With B3LYP-D4/C-PCM, we obtain for the intermediate in the aqueous cleavage of the Si-O bond of Si(OH)3-OGe(OH)3 (a cluster model of SiGe's oxide) by F⁻ (3 further explicit waters, etchant at 1 mol/L, associative path; at this point: adduct) a distance between the central Si and the leaving O of 1.772 Å, a new Si–F bond length of 1.730 Å and an entering group–reaction centre–leaving group bond angle of 180 degrees.

Calculations on AsH3 adsorbed on Si(110) covered by a monolayer of hydrogen (one atom bound to each uppermost Si) (A = 1.25 nm², P = 10 Pa) with transition-state theory on ωB97M-V//r2SCAN+rVV10 (remark: not checked against measurements) yield a log10 of the equilibrium fractional coverage of the molecular (non-dissociated) precursor state at 250 °C, ignoring its reactions of -8.7.

Calculations on a Zn atom (neighbours O at 1.87, 1.95, 1.96 and 1.97 Å; nearest metal Zn at 3.02 Å) in non-crystalline Ga-Zn oxide of metal composition Ga:Zn = 1:1 (no defects, quench #1) with HSE06 ΔSCF on r2SCAN geometries (remark: not checked against measurements; a learned potential made the glass) yield a Zn 2p XPS binding energy shift vs. the mean over Zn atoms in the defect-free film of -0.37 eV.

With rev-vdW-DF2//r2SCAN+rVV10, we obtain for the reaction O-H* + Mo(PhEt)2 → O-Mo(PhEt)(PhEt·H)* (Mo(PhEt)2 = bis(ethylbenzene)molybdenum) at a full inhibitor layer of acetic acid (bound by AcOH + OH* → C2H3O2* + H2O; 5.4 per nm²), less one molecule per cell, on a-Al₂O₃ (7.2 OH/nm²) (surface cell area 1.11 nm²) (remark: not checked against measurements; a surface atom is drawn up, over an unknown barrier; one patch of a glass that a learned potential made; the reference layer relaxed to a lower form; the slab has a lower form) an adsorbed-product state energy with respect to the isolated reactants of 1.50 eV.

With CCSD(T)//ωB97X-D3(BJ), we obtain for the gas-phase dissociative ionization e⁻ + Si(vinyl)Cl3 → Si(vinyl)Cl2⁺ + Cl + 2 e⁻ (remark: not checked against measurements) a thermochemical reaction threshold ΔE(0 K) of 11.86 eV.

With ωB97M-V//ωB97X-D3(BJ), we obtain for the reaction SiBr₃I(g) + e⁻ → SiBr₂I⁻(g) + Br(g) (remark: not checked against measurements) a thermochemical reaction threshold ΔE(0 K) of 0.42 eV.

With DFT-LDA, we obtain for (N, F) co-doped rutile TiO₂ with 1 N and 1 F on O sites in 8 formula units (lowest-energy config. found, zero-stress cell, s.g. Cm, ideal-rutile axes a ≤ b, monodomain, const. strain, 0 K) (remark: the same calculation in r2SCAN+rVV10 missed its lab check; undoped rutile TiO2 comes out much too soft) a smallest principal static dielectric constant εs,min of 81.6, a middle eigenvalue of ε_static of 99.1 and a largest principal static dielectric constant of 144.

With r2SCAN+rVV10, we obtain for the band of the scissor of NH2 bonded to Si (5 modes per cell) on a-Si₃N₄ surface (4.3 NH₂ nm⁻², 4.3 NH nm⁻²) (1.2 nm² surface cell) (remark: such values missed their lab check in r2SCAN+rVV10; one small patch, and a learned potential made the glass) a mean harmonic wavenumber weighted by IR intensity of 1554 cm⁻¹ and a harmonic wavenumber after deuteration (H → D) of 1164 cm⁻¹.

With harmonic transition-state theory on rev-vdW-DF2, we obtain for the reaction HCHO* → HCO* + H* on Si-terminated C49-TiSi2(021) (axes a < c < b) (remark: this method missed its lab check on barriers) a 300 °C reverse rate constant per site at unit coverages, log10(k/s⁻¹) of 7.0 and a base-10 logarithm of the reactive sticking coefficient at 300 °C of 0.0.

With DD-RSH-CAM, we obtain for interstitial Ni in zinc-blende GeSi (space group F-43m) (remark: a lower state may be missing; this method missed its lab check) a maximum stable charge state of 1 e and a lowest stable charge state of 0.00 e.

With LC-ωPBE-D3(BJ)/SMD//B3LYP-D4, we obtain for the aqueous cleavage of the Ge-O bond of Ge(OH)2F-OGe(OH)3 (a cluster model of GeO2) by HF (3 further explicit waters, etchant at 1 mol/L, an alternative to the lowest path found, associative path) (remark: this method missed its lab check) an overall free-energy barrier ΔG‡ (25 °C, largest climb from the reactants or any earlier minimum) of 32.9 kJ/mol.

Calculations on Sc:AlN (layered hexagonal, held planar, 25 cat.% Sc, full dopant columns along [0001]) (fully relaxed Al₃₆Sc₁₂N₄₈ supercell) with HSE06 on r2SCAN+rVV10 geometries (remark: not checked against measurements) yield a relative energy (wurtzite phase = 0) of 132.9 meV per formula unit.

With r2SCAN-D4//ωB97X-D3(BJ), we obtain for the gas-phase dissociative ionization e⁻ + Sn(CH2Ph)Cl3 → Sn(CH2Ph)Cl2⁺ + Cl + 2 e⁻ (remark: not checked against measurements) a thermochemical reaction threshold ΔE(0 K) of 11.04 eV.

Calculations on a 2-atom Ru cluster on the bare NiAl(110) surface (unreacted on the surface) with r2SCAN+rVV10 (remark: this method missed its lab check) yield an energy of the heaped or upright form less the flat-lying form of 2.33 eV.

Calculations on the surface reaction cyclo[CH(SiH₃)CHCHCHCH](ads) → cyclo[CH(SiH₂)CHCHCHCH](ads) + H(ads) on tetragonal MoSi₂(112) (Si termination) with harmonic transition-state theory on optB88-vdW//rev-vdW-DF2 (remark: the same calculation in rev-vdW-DF2 missed its lab check on barriers; the surface itself rearranges) yield a 300 °C reverse rate constant per site at unit coverages, log10(k/s⁻¹) of -2.7.

Calculations on a C atom (in C4H10Al; bonded to 2 H, C and Al; C-C 1.54 Å, C-Al 1.96 Å) of the adsorbed product of the step O-H* + AlEt3 → O-AlEt2* + C2H6 on α-cristobalite SiO2(101) with 4.9 single silanols per nm² (coverage 0.61 per nm²) with HSE06 ΔSCF on r2SCAN+rVV10 geometries (remark: not checked against measurements; the product may have lower forms) yield a C 1s binding energy shift relative to C bonded to 2 H, C and Al in gas-phase triethylaluminum of -0.74 eV.

With B3LYP-D4/C-PCM with no outer waters, we obtain for aqueous H2CO3 (singlet, protonated at O ×2; ligand, in any protonation state: carbonate) a highest harmonic vibrational frequency of 3724 cm⁻¹.

Calculations on the fcc Au (bottom) / fcc Ir (top) interface on (111) planes (lower crystal first, 12:13 ratio of surface cells, max. strain 1.5%, 16° between close-packed directions of adjacent crystals) with PBEsol with spin–orbit coupling + Landauer transport (remark: the same calculation in r2SCAN missed its lab check; an idealized interface) yield a resistance-area product of 0.715 fΩ m², an average reflection probability R for electrons incident from the lower Au side of 24.9 %, a mean probability of electron backscattering into the upper Ir for incidence from that side of 64.5 % and a Landauer conductance per unit cross-sectional area of 0.6252 ×10¹⁵ S/m².

Calculations on AlN with dual cation substitution by Mg (12.5%) and Si (12.5%) in the layered-hexagonal (h-BN-type) phase, layers held planar (fully relaxed, single Al₃₆Mg₆Si₆N₄₈ SQS) with HSE06 on r2SCAN+rVV10 geometries (remark: not checked against measurements) yield a VBO vs. wurtzite phase, anion-site alignment of 0.39 eV and a conduction band edge position relative to the wurtzite conduction band edge, aligned at the anions of 0.32 eV.

Calculations on a pair made of a Mg dopant on a Si site and a C vacancy defect (Mg_{Si}–Vac_{C}) in 4H-SiC (Si_h–C_k site pair, total magnetization 1 μ_B (q = +1) and 0 μ_B (q = 0)) with r2SCAN meta-GGA (remark: such barriers missed their lab check, and real ones can be far lower) yield a ΔEb for hole capture, q = 0 (classical, from potential energy curves along the configuration coordinate) of 0.03 eV and a non-radiative hole-capture barrier by Marcus theory, starting from charge state 0 of 0.03 eV.

With r2SCAN+rVV10, we obtain for polar orthorhombic (Pca21) Hf₀.₅Zr₀.₅O₂ with B on 12.5% of the cation sites and compensating vacancies on 3.12% of the O sites (unstressed, one Hf₁₄Zr₁₄B₄O₆₂ SQS, uniform polarization inversion, SA-type oxygen displacement across the cation planes, Pbcm structure on the path) (remark: this method missed its lab check; real films switch at far lower fields) an intrinsic coercive field for forward switching, from the steepest slope of the energy path of 40.0 MV/cm and an Ec,int from the path's maximum slope, backward direction of 44.4 MV/cm.

Calculations on C₄H₅O₅⁻ in aqueous solution (singlet, closed by a hydrogen bond from an acidic OH to another of its oxygens, protonated at alcohol O and carboxyl O; ligand, in any protonation state: L-malate) with ωB97M-V/SMD//B3LYP-D4 with no outer waters yield a highest occupied MO energy of -9.997 eV, an E(LUMO) (may correspond to a diffuse state) of 1.017 eV, a continuum solvation energy of -231.7 kJ/mol and a dipole moment in the center-of-mass frame of 2.91 D.

Calculations on one Pd atom on free-standing monolayer 1T-PtSe2 with one Pt vacancy with RPBE on r2SCAN+rVV10 geometries (remark: not checked against measurements; may not be converged; a much deeper state that heals the lattice may be missing; the highest hop lies on one face, not in the crossing) yield a penetration barrier through the sheet from the most stable site of 1.89 eV.

With r2SCAN+rVV10, we obtain for the reaction C4H10N* + H2O → BuNH2 + OH* at a full inhibitor layer of butylamine (bound by BuNH2 → C4H10N* + ½ H2; 2.5 per nm²) on bare Ru(0001) (1.57 nm² cell) a qB(reacting C, TS) from Bader charge analysis of -0.32 e, a qB(reacting N, TS) from Bader charge analysis of -1.04 e, a qB(reacting O, TS) from Bader charge analysis of -1.17 e and a qB(reacting H, TS) from Bader charge analysis of 0.51 e.

Calculations on the gas-phase reaction SiHF3 → SiF3 + H with optB88-vdW//PBE0-D3(BJ) (remark: not checked against measurements) yield a reaction enthalpy at 298 K of 402.7 kJ/mol.

Calculations on HBr adsorbed on the Mo (321) facet with detailed balance with unit sticking on r2SCAN+rVV10//rev-vdW-DF2 (remark: the same calculation in rev-vdW-DF2 missed its lab check on binding energies) yield a log10 of the desorption rate constant in s⁻¹ at 200 °C of 7.8, a log10 of the desorption rate constant in s⁻¹ at 300 °C of 9.0 and a log10 of the desorption rate constant in s⁻¹ at 400 °C of 9.8.

Calculations on polar orthorhombic (Pca21) HfO2 with Dy on 18.8% of the cation sites and compensating vacancies on 4.69% of the O sites (stress-free, one quasi-random Hf26Dy6O61 cell, single domain, axis 1 the long one and 3 along the polarization as counted from fluorite) with HSE06 hybrid DFT (remark: not checked against measurements; the polar phase is strongly distorted) yield an elastic tensor component C11 of 336 GPa, an elastic tensor component C22 of 398 GPa, an elastic tensor component C33 of 397 GPa, an elastic tensor component C23 of 130 GPa, an elastic tensor component C13 of 107 GPa and an elastic tensor component C12 of 119 GPa.

Calculations on the reaction TiCpCl3* → TiCpCl2* + Cl* on Si-terminated TiSi(210) (axes b < c < a) with harmonic transition-state theory on r2SCAN+rVV10//rev-vdW-DF2 (remark: the same calculation in rev-vdW-DF2 missed its lab check on barriers) yield a decadic logarithm of the forward rate coefficient in s⁻¹ at 200 °C of 11.5, a decadic logarithm of the forward rate coefficient in s⁻¹ at 300 °C of 11.7, a decadic logarithm of the forward rate coefficient in s⁻¹ at 400 °C of 11.8, a 300 °C reverse rate constant per site at unit coverages, log10(k/s⁻¹) of 6.9 and a base-10 logarithm of the reactive sticking coefficient at 300 °C of 0.0.

Calculations on the Se + Ru system (two neutral atoms in free space) (lowest electronic state found, relative to the separated-atom limit) with scalar-relativistic CCSD(T) (remark: not checked against measurements) yield a pair interaction energy at an interatomic distance of 0.45 Å of 3148.8 eV, a pair interaction energy at an interatomic distance of 0.5 Å of 2244.7 eV, a pair interaction energy at an interatomic distance of 0.6 Å of 1197.9 eV, a pair interaction energy at an interatomic distance of 0.7 Å of 698.0 eV, a pair interaction energy at an interatomic distance of 0.8 Å of 430.7 eV and a pair interaction energy at an interatomic distance of 0.9 Å of 271.7 eV.

Calculations on the reaction Al(CH3CH(CH2)CH3)(CH2CHCH2)* → Al(CH2CHCH2)* + CH3CH(CH2)CH3* on Al/Rh-terminated RhAl(110) with RPBE//rev-vdW-DF2 (remark: this method puts whole depositions too far uphill) yield a reaction energy relative to isolated adsorbed species, without coadsorbate interactions of 0.37 eV.

With ωB97M-V//ωB97X-D3(BJ), we obtain for the gas-phase dissociation SiH3(iBu)⁺ → SiH3⁺ + iBu (remark: not checked against measurements) a dissociation energy D_0 of 2.13 eV.

With r2SCAN+rVV10, we obtain for Mo(CO)6 adsorbed on wurtzite CoO(0001) with 5.7 bridging OH per nm² (a model of native cobalt oxide) (surface cell area 1.40 nm²) a change in the cell's dipole moment on adsorption (positive if its positive end points outward) of 0.04 e Å, a ZPE correction to E_ads of 0.01 eV and a harmonic ΔS of adsorption at 250 °C and 1 bar of -168 J/(mol K).